First-principles data

4H-silicon carbide, Al dopant on a C site (Al(C)), 4H, h-site C, charge +3, 2 unpaired electrons, Al off-site, interstitial-plus-vacancy-like / PBEsol (remark: its small supercell probably lowers the symmetry; from a small supercell, whose images affect the defect strongly) / distance from Al to C (the nearest C among the neighbors of Al and of its starting site): 2.01 Å / stretching force constant between Al and C (the nearest C among the neighbors of Al and of its starting site): 7.1 eV/Å² / distance from Al to C (the 2nd to 3rd nearest C among the neighbors of Al and of its starting site): 2.03 Å / stretching force constant between Al and C (the 2nd to 3rd nearest C among the neighbors of Al and of its starting site): 5.4 eV/Å² / distance from Al to Si (the 2 nearest Si among the neighbors of Al and of its starting site): 2.26 Å / stretching force constant between Al and Si (the 2 nearest Si among the neighbors of Al and of its starting site): 11.6 eV/Å²
zircon-type ZrSiO4, complex of an Al dopant on a Si site and a N dopant on an O site (Al(Si)–N(O)), charge state +3, C1 symmetry / HSE06 at r²SCAN's lattice / bond length N-O (at the defect): 1.149 Å